DFT results

Formula	Space group	Case	Method	Remark	Result
CH3 on hydroxylated α-quartz SiO2(0001) with 9.7 geminal (Q2) silanols per nm²	-	0.70 intact molecules per nm²	RPBE-D3//r²SCAN+rVV10	the same calculation in r2SCAN+rVV10 missed its lab check	adsorption energy (negative if bound) -0.17 eV
Ni:HfO2 in the antipolar Pbca phase, 3.12 cation% Ni, with compensating V_O on 1.56% of O sites	-	zero stress, one Hf31NiO63 special quasirandom structure (SQS)	r²SCAN+rVV10	not checked against measurements	energy relative to the polar Pca21 phase -11.8 meV per formula unit
the reaction Ru(chd)(CO)3* → Ru(CO)3* + chd* on Ru(10-11)	-	chd: 1,3-cyclohexadiene	harmonic transition-state theory on RPBE//rev-vdW-DF2	the saddle has no imaginary mode on a rigid slab; the barrier may be too low, as DFT didn't follow the whole path; an earlier saddle may be higher	log10 of the forward rate constant in s⁻¹ (200 °C) 10.9; log10 of the forward rate constant in s⁻¹ (300 °C) 11.2; log10 of the forward rate constant in s⁻¹ (400 °C) 11.4; log10 of the reaction probability per collision from the gas (300 °C) 0.0
InGaZnO4	P2/m	vacant O site paired with a substitutional Li impurity at the Zn site (Va_{O}–Li_{Zn}), cation-ordered model, O sublattice site surrounded by 3 In + 1 Zn at 2.12 Å on average, spin moment 0 μB at charge +1 and 1 μB at charge 0, higher-energy local minimum at charge +1	HISS	one charge is never the lowest (negative U); such values missed their lab check	vertical photoionization energy (electron release from charge 0) 1.63 eV; vertical emission energy if radiative (hole capture at charge 0) 2.41 eV
bare CoSi2(111), ending in a Si-Co-Si trilayer	-	surface Si atom (bonded to 3 Co and 2 Si, and to F of the adsorbate; 0.2 Å below the adsorbate-free surface's top heavy atom) beside reacted SF4 (split into FS (on Co and Si) and 3 × F (on Si)), coverage 0.91 per nm²	r²SCAN ΔSCF on r²SCAN+rVV10 geometries	its lab check passed, but had no case like this; other products may be lower	core-level Si 2p3/2 binding energy (from the Fermi level, calibrated to one measured line) 100.04 eV; core-level Si 2p3/2 binding-energy shift (relative to the substrate's own line) 0.65 eV; initial-state part of the Si 2p3/2 shift (relative to the substrate's own line) 0.42 eV; final-state (screening) part of the Si 2p3/2 shift (relative to the substrate's own line) 0.23 eV
gaseous AsO2F	-	name: fluorodioxoarsenic	ωB97M-V//ωB97X-D3(BJ)	-	O 2p share of the orbital emptied by vertical ionization 94 %; root-mean-square radius of the orbital emptied by vertical ionization 1.3 Å
MoCp2 adsorbed on Mo(110)	-	-	rev-vdW-DF2	-	shortest bond from adsorbate Mo to surface Mo 2.57 Å; shortest bond from adsorbate C to surface Mo 2.17 Å; shortest bond from adsorbate H to surface Mo 2.15 Å; longest Mo-C bond length within the adsorbate 2.41 Å; longest C-C bond length within the adsorbate 1.52 Å
tetragonal (P42/nmc) phase of Hf0.5Zr0.5O2 doped with Sr on 6.25% of cation sites, with 3.12% of the O sites vacant for charge compensation	-	zero stress, one Hf15Zr15Sr2O62 special quasirandom structure (SQS)	DFT-LDA	the same calculation in r2SCAN+rVV10 missed its lab check; the tetragonal cell is distorted, and is tetragonal only on average	energy relative to the polar Pca21 phase -31.8 meV per formula unit
In-Ga-Zn oxide (amorphous, 4:1:1 metal atomic ratio)	-	H atom (neighbours In at 1.80 Å (which has 4 O), In at 2.36 Å (5 O); nearest O at 2.52 and 2.80 Å) at an O vacancy holding one H (charge +1; as H on metal; the missing O was bonded to 2 In, 1 Ga and 1 Zn; nearest metals In at 2.1 Å, Ga at 2.1 Å, In at 2.2 Å, Zn at 2.4 Å and Zn at 3.4 Å)	HSE06 on r²SCAN geometries	such values missed their lab check, which had only other elements; a learned potential made the glass	quadrupole coupling C_Q of ²H 0.050 MHz; field-gradient asymmetry η 0.12
Pca2_1 ZrO2 (111) slab in vacuum (5 cation layers)	-	top and bottom surfaces each with 1 adsorbed HCl per 46 Å² cell, polar direction c	LDA on r²SCAN+rVV10 geometries	not checked against measurements; it may have no barrier to the lower form; sensitive to the arrangement of H; only metastable	vacuum level at the polarization's positive face minus that at its negative face -2.31 eV
Ru2Al3	I4/mmm	single Ru self-diffusion hop by the vacancy mechanism, hop length 3.02 Å, hop vector (0, 0, -0.21) in units of the lattice vectors a, b, c	r²SCAN	not checked against measurements	energy barrier 2.15 eV
a-HfO2 on a-Al2O3	-	O atom (bonded to 3 Hf at 2.05 to 2.19 Å; 5.0 Å from the defect's centre; 4.3 Å into the amorphous HfO2 from the interface) at an O vacancy (charge +2; 1.7 Å into the amorphous HfO2 from the interface) in a stack	HSE06 ΔSCF	atoms' shifts narrowly missed their lab check; one small model of the interface; includes a wider rearrangement of the stack	core-level O 1s binding-energy shift (relative to the same atom without the defect) 1.35 eV
4H-SiC	P63mc	substitutional Sc impurity at the Si site (Sc_{Si}), at the k site of Si, total magnetic moment 1 μ_B for q = 0 and 0 μ_B for q = -1	DD-r²SCAN	such values missed their lab check	vertical emission energy if radiative (electron capture at charge 0) 2.40 eV; vertical photoionization energy (electron release from charge -1) 3.24 eV; vertical emission energy if radiative (hole capture at charge -1) 0.26 eV; vertical photoionization energy (hole release from charge 0) 1.10 eV
Cu in place of one Si atom 0.6 Å below the Si-terminated hexagonal MoSi2(10-11) surface	-	-	rev-vdW-DF2	this method missed its lab check on pure metals	substitution energy (Cu taken from solid Cu, Si returned to solid Si) 0.91 eV; segregation energy (from the like site 4.5 Å deep, negative if this site is favored) -0.18 eV
Al(CH3)2ClF* + TaF4* → Ta(CH3)F4* + Al(CH3)ClF* on Al3Ta(110) (Al termination)	-	-	harmonic transition-state theory on optB88-vdW//rev-vdW-DF2	the same calculation in rev-vdW-DF2 missed its lab check on barriers; the saddle is only one stage's, and another may be higher; the barrier may be too low, as DFT didn't follow the whole path; DFT didn't follow the whole path	log10 of the forward rate constant in s⁻¹ (200 °C, per site at unit coverages) -0.8; log10 of the forward rate constant in s⁻¹ (300 °C, per site at unit coverages) 1.3; log10 of the forward rate constant in s⁻¹ (400 °C, per site at unit coverages) 2.7; log10 of the backward rate constant in s⁻¹ (300 °C, per site at unit coverages) 2.3
one Mo atom on free-standing pristine graphene sheet under 4% biaxial tension	-	-	rev-vdW-DF2 on r²SCAN+rVV10 geometries	the same calculation in r2SCAN+rVV10 missed its lab check	binding energy (at its deepest site, against the free atom, positive if bound) 0.55 eV; energy relative to the free atom (at the transition state for passing through) 3.70 eV
In-Ga-Zn oxide (amorphous, 1:1:4 metal atomic ratio)	-	O atom (neighbours Ga at 1.82 Å (which has 4 O), Zn at 1.92 Å (4 O), In at 2.19 Å (6 O)), non-defective cell, melt-quench realization 2	r²SCAN	not checked against measurements; a learned potential made the glass	initial-state O 1s binding-energy shift (relative to its element's mean in the defect-free film) -0.09 eV
Pca2_1 HfO2 (111) slab in vacuum (5 cation layers)	-	polar direction c, at the film's own equilibrium in-plane lattice, areas of the bulk-truncated cell, no surface passivation	PBEsol on r²SCAN+rVV10 geometries	not checked against measurements; includes the effect of the field from its faces' net charge	excess energy per surface area (mean of both faces, relative to the crystal) 1.390 J/m²; energy relative to the bulk monoclinic (P21/c) phase 449.7 meV per cation
an isolated pair of neutral As and Tc atoms	-	lowest electronic state found, spin-unrestricted	scalar-relativistic r²SCAN	-	expectation value of S² (0.3 Å apart) 1.00; expectation value of S² (0.35 Å apart) 0.00; expectation value of S² (0.4 Å apart) 0.00; expectation value of S² (0.45 Å apart) 2.03; expectation value of S² (0.5 Å apart) 2.00; expectation value of S² (0.6 Å apart) 0.00
polar orthorhombic (Pca21) ZrO2 with In on 12.5% of the cation sites and Nb on 12.5% of the cation sites	-	mechanically free, single Zr24In4Nb4O64 SQS, monodomain, long axis as 1, polarization as 3, sign of P taken from the fluorite reference	r²SCAN+rVV10	not checked against measurements	piezoelectric constant e33 -1.93 C/m²; piezoelectric constant e31 -2.74 C/m²; piezoelectric constant e32 -2.15 C/m²; piezoelectric constant e15 -0.39 C/m²; piezoelectric constant e24 0.73 C/m²
extra aluminum atom in phosphosilicate glass with a 1:8 P-to-Si ratio	-	Fermi energy at midgap	r²SCAN	not checked against measurements; the glass is a bond-switching model	most stable charge state 1 e
ZrN	Fm-3m	Al diffusion by exchange with a vacancy, replacing zirconium, with a zirconium-site vacancy as its partner	RPBE on r²SCAN geometries	the same calculation in r2SCAN missed its lab check	activation energy of diffusion at a fixed vacancy concentration 3.42 eV
the gas-phase dissociative ionization e⁻ + SnCl3(StBu) → SnCl3 + StBu⁺ (rearranged) + 2 e⁻	-	-	ωB97M-V//ωB97X-D3(BJ)	not checked against measurements	thermochemical threshold energy at 0 K 9.16 eV
a-Nb2O5	-	reaction Nb-O + H2O → Nb-OH + H-O of one molecule with one Nb-O bond, for cleavage of one 1.88 Å bond selected for a low transition-state energy, where the attacked Nb has 5 O neighbors and the departing O has 2 Nb neighbors, with an Nb–O–Nb angle of 99°	r²SCAN+rVV10	a learned potential made the glass; other bonds change too; the molecule splits at another bond first; the attacked bond doesn't fully break	zero-point correction to the reaction energy (from the free gas and the empty glass) 0.14 eV